| Formula | Case | Theory | Remark | Mean bond length of oxygen with 4 cation neighbours on the positively polarised face [Å] | Average Bader charge of 4-fold coordinated O on the positive polar surface [e] |
|---|---|---|---|---|---|
| unsupported 5-cation-layer (111) slab cleaved from ferroelectric o-Hf0.5Zr0.5O2 (Pca21) | P ∥ c, alternating Hf/Zr planes, 3 NH3(ads)/45 Å² on each face | r2SCAN+rVV10 | not checked against measurements | 2.20 | -1.36 |